Formula & Symmetry & System & Functional & Remark & Result \\
\hline
MgCaGe$_4$O$_{10}$ & Pmc2$_1$, orthorhombic & - & OFR2 & doubtful: it includes the strain energy of another functional's geometry & E$_{mix}$ (ref. CaGe$_2$O$_5$ and MgGe$_2$O$_5$, both Pbam) 7.560 meV atom⁻¹ \\
TaNb3O10 & P1 & neutral O vacancy (site 9 of 10), 28-atom cell, from the pure elements & HSE06 & - & formation energy E$_f$ 5.64 eV \\
lanthanum platinum copper germanide (La$_2$PtCuGe$_4$) & Amm2, orthorhombic & (010) surface plane, 4.3 Å film & r²SCAN & - & mean density of states in a window of roughly ±0.2 eV centred on E$_F$ 0.446 states/eV per atom \\
V-Co-Ga compound V$_2$CoGa & P4/mmm, tetragonal & $\mathrm{Ru_{Co}}$, 1 in 8 & r²SCAN & - & substitutional energy -1.98 eV \\
SnGeSSe$_3$ & P3m1, trigonal & $\mathrm{Sb_{Sn}}$ (next to 3 S and 3 Se), 16.7% Sb & r²SCAN+D3(BJ) & - & calculated HOMO-LUMO gap 0.000 eV \\
BaIrRhO6 & P312 & neutral Li interstitial, 27-atom cell & r²SCAN & doubtful: the average over energy may be far from the value at the Fermi level itself, and can even change the other way & mean density of states in a window of roughly ±0.4 eV centred on E$_F$ 0.652 states/eV per atom \\
Zr$_3$Ge$_2$SiN$_8$ & Imm2, orthorhombic & - & HSE06 & - & calculated largest gap near E$_F$ 2.137 eV; calculated HOMO-LUMO gap 2.137 eV \\
Rb$_2$TeO$_2$F$_4$ & - & (110) slab, about 10 Å thick ({10-10} on the underlying hexagonal axes), with Tl for the outermost Rb & PBEsol & - & E$_{vac}$ − E$_{CBM}$ 3.38 eV \\
W3Al8 & C2/m & (100) surface, 8.9 Å film & PET-MAD-S 1.6 (machine-learned potential) & - & E$_{surf}$ 2.36 J/m2 \\
CdCu$_2$GeSTe$_3$ & Cm, monoclinic & - & optB88-vdW & - & calculated HOMO-LUMO gap 0.018 eV \\
cadmium mercury selenide (CdHgSe$_2$) & C2/c, monoclinic & - & PBEsol & - & average volume per atom 25.8 Å3/atom \\
(11$\bar{2}$0)-oriented Al$_3$InPAs$_3$ surface & P3m1, trigonal & 4.0 Å film & LDA & - & E$_{vac}$ − E$_{CBM}$ 3.82 eV \\
(110)-oriented NbTa$_2$AsP$_2$ surface & Amm2, orthorhombic & 9.5 Å film & vdW-DF2 & doubtful: it includes the strain energy of another functional's geometry & E$_{surf}$ 2.04 J/m2 \\
zirconium tantalum molybdenum carbide (Zr$_2$TaMoC$_4$) & R3m, rhombohedral & (11$\bar{2}$0) surface plane, 4.8 Å film & PBEsol & - & E$_{surf}$ 3.35 J/m2 \\
TaCo3Al2 & P4/mmm & - & PBEsol & doubtful: the average over energy may be far from the value at the Fermi level itself, and can even change the other way & mean density of states in a window of roughly ±0.4 eV centred on E$_F$ 0.583 states/eV per atom \\
palladium tin telluride (Pd$_6$SnTe$_2$) & P31m, trigonal & $\mathrm{Cl_{Te}}$, 1 in 12 & PBEsol & - & mean density of states in a window of roughly ±0.4 eV centred on E$_F$ 0.433 states/eV per atom \\
BaO3 & Aea2 & (010) surface, 14.3 Å film & HSEsol+SOC & - & E$_{vac}$ − E$_{CBM}$ 1.10 eV \\
PbSnHg$_2$Cu$_4$Se$_8$ & Imm2, orthorhombic & - & r²SCAN & - & mean density of states in a window of roughly ±0.4 eV centred on E$_F$ 0.388 states/eV per atom; E$_{mix}$ (ref. Cu$_2$HgSnSe$_4$ and Cu$_2$HgPbSe$_4$, both Amm2) -3.044 meV atom⁻¹ \\
(100)-oriented Sn$_2$Pb$_2$S$_3$Te surface & P$\bar{1}$, triclinic & 6.9 Å film & PBEsol & doubtful: the cell's symmetry or starting geometry may have kept it from a lower structure & workfunction 4.74 eV \\
strontium scandium arsenide (SrScAs) & P4/nmm, tetragonal & $\mathrm{V_{Sc}}^{0}$, 48-atom cell, from the pure elements & HSE06 & doubtful: it includes the strain energy of another functional's geometry & formation energy E$_f$ 0.66 eV \\
copper manganese gallium selenide (Cu$_2$MnGaSe$_4$) & I$\bar{4}$2m, tetragonal & $\mathrm{V_{Ga}}^{0}$, 32-atom cell & LDA & - & mean density of states in a window of roughly ±0.4 eV centred on E$_F$ 0.493 states/eV per atom; electron spin polarization in an energy window around E$_F$ 49.47 %; total spin magnetic moment of the cell 13.02 Bohr magnetons; largest single-site spin moment (m$_{max}$) 3.750 Bohr magnetons \\
In5AsSb4 & I-4 & (100) surface, 5.1 Å film & HSE06 & - & E$_{vac}$ − E$_{CBM}$ 4.12 eV \\
palladium selenide (Pd$_3$Se$_8$) & R$\bar{3}$, rhombohedral & $\mathrm{Ni_{Pd}}$, 1 in 9 & HSE06 & - & mean density of states in a window of roughly ±0.4 eV centred on E$_F$ 0.449 states/eV per atom \\
yttrium palladium germanide (YPdGe$_2$) & P2$_1$/m, monoclinic & (110) surface plane, 8.6 Å film & optPBE-vdW & - & workfunction 4.17 eV \\